Simulation summary

| Compound | System | Theory | Remark | Result |
|---|---|---|---|---|
| α-cristobalite SiO2(101) with 4.9 F per nm² | ligand transfer F* + Al(CH3)2(OCH3) → OCH3* + AlF(CH3)2, which hands OCH3 to a top Si atom (originally bonded to 3 O and 1 F), 1.63 nm² cell | rev-vdW-DF2//r2SCAN+rVV10 | not checked against measurements | reactant adsorption energy before reaction (negative means binding) -1.02 eV; E<sub>rxn</sub>, isolated reactants to isolated products -0.35 eV |
| clean GaAs(111)B-(2×2) surface | reaction GaCl3(g) → GaCl2* + Cl* (dissociative adsorption) at two atoms of one trimer (bare As and bare As), in-plane supercell area 1.66 nm² | rev-vdW-DF2//r2SCAN+rVV10 | not checked against measurements | reactant adsorption energy (negative if bound) -0.78 eV; reaction energy relative to the separated reactants -0.35 eV |
| F-Ge(110) surface with each top Ge atom singly terminated | etch step (*Ge)(*GeF)GeF2 + HF(g) → (*Ge)GeF3 + *GeHF (HF breaking the Ge-Ge chain bond; once the site has reacted with 1 F2), A<sub>cell</sub> = 1.36 nm² | r2SCAN+rVV10 | not checked against measurements | E<sub>ads</sub> of the reactant (negative if bound) -0.47 eV; reaction energy from separated reactants to product -0.51 eV |
| alpha-AlF<sub>3</sub> (01-12), 5-fold coordinated site | ligand transfer F* + HBr → Br* + HF, which hands Br to a top Al atom (originally bonded to 5 F), 1.92 nm² slab cell | ωB97M-V//r2SCAN+rVV10 | not checked against measurements | reactant adsorption energy before reaction (negative means binding) -0.86 eV |
| clean α-MoO<sub>3</sub>(010) | ligand transfer O* + PF5 → O-PF4* + F*, which hands F to a top Mo atom (originally bonded to 6 O), 1.29 nm² slab cell | rev-vdW-DF2//r2SCAN+rVV10 | not checked against measurements; the slab may be too thin | reactant adsorption energy before reaction (negative means binding) -0.18 eV |
| LaF<sub>3</sub>(0001) slab | ligand transfer F* + B(NMe2)3 → NMe2* + BF(NMe2)2, which hands NMe2 to a top La atom (originally bonded to 9 F), 1.33 nm² slab cell | HSE06-D3(BJ)//r2SCAN+rVV10 | not checked against measurements | reactant adsorption energy before reaction (negative means binding) -0.97 eV |
| Si(100)(2×1) with two H atoms per dimer (one on each Si) | etch step H2O2(g) → H2O (near the surface, with no covalent bond to it) + O (on the site's neighbour Si and the site's own Si), with the surface's Si-Si (the named bond) parted (the first reaction of H2O2 near the Si-Si back bond of (*Si)2(*SiH)Si(OH)), A<sub>cell</sub> = 1.18 nm² | rev-vdW-DF2//r2SCAN+rVV10 | not checked against measurements | E<sub>ads</sub> of the reactant (negative if bound) -0.48 eV; reaction energy from separated reactants to product -5.03 eV |
| OH-covered a-InGaZnO<sub>4</sub> with 6.9 OH nm⁻² | reaction O-Zr(C5H5)(NMe2)2* + H2O → O-Zr(C5H5)(NMe2)(OH)* + HNMe2 (co-reactant's ligand exchange; following O-H* + ZrCp(NMe2)3 → O-Zr(C5H5)(NMe2)2* + HNMe2; the grafted Zr is bonded to two O of the surface), in-plane supercell area 1.16 nm² | HSE06-D3(BJ)//r2SCAN+rVV10 | not checked against measurements; one patch of a glass that a learned potential made | reactant adsorption energy (negative if bound) -0.92 eV; energy of reaction between isolated reactants and isolated products 0.58 eV; ΔE<sub>rxn</sub> from the separated reactants to the separated products, at the most favourable site found -0.47 eV; reaction energy from separated reactants to adsorbed products, before desorption -1.05 eV; energy required to desorb the gaseous product 1.64 eV |
| hydroxylated bixbyite In2O3(111), with 3.4 bridging OH per nm² | reaction OH* + phenol → OPh* + H2O (surface group's replacement), 1.78 nm² cell | rev-vdW-DF2//r2SCAN+rVV10 | not checked against measurements | reactant adsorption energy (negative if bound) -1.24 eV; ΔE<sub>rxn</sub> from the separated reactants to the separated products, at the most favourable site found -0.51 eV |
| H-terminated 2×1 surface of 3C-SiC(001) | reaction AlCH3(g) + H* → AlH(CH3)* (insertion in a surface bond) at a surface Si atom, in-plane supercell area 1.52 nm² | RPBE//r2SCAN+rVV10 | not checked against measurements | reactant adsorption energy (negative if bound) 0.01 eV; reaction energy relative to the separated reactants -1.13 eV |
| GaN(0001) with OH on 75% and H<sub>2</sub>O on 25% of the top-layer Ga atoms | reaction O-H* + InMe3 → O-InMe2* + CH4 (first ligand exchange), in-plane supercell area 1.05 nm² | rev-vdW-DF2//r2SCAN+rVV10 | not checked against measurements; other bonds change too; the polar slab has an unscreened field | reactant adsorption energy (negative if bound) -0.72 eV; energy of reaction between isolated reactants and isolated products -1.87 eV; reaction energy from separated reactants to adsorbed products, before desorption -2.03 eV; energy required to desorb the gaseous product 0.16 eV |
| MgF<sub>2</sub>(110) slab | ligand transfer F* + AlCl(CH3)2 → Cl* + AlF(CH3)2, which hands Cl to a top Mg atom (originally bonded to 5 F), 1.58 nm² slab cell | HSE06-D3(BJ)//r2SCAN+rVV10 | not checked against measurements | reactant adsorption energy before reaction (negative means binding) -1.99 eV |